We ran SevenNet-0 (machine-learned potential) on tetragonal Ba₂NbZrO₆ [#123] ((100)-plane biaxial strain: -4.5%, cell clamped out of plane) and found that its energy relative to the unstrained structure is 80.69 meV per atom and its average in-plane stress (σxx + σyy)/2 (tensile > 0) is -21.89 GPa.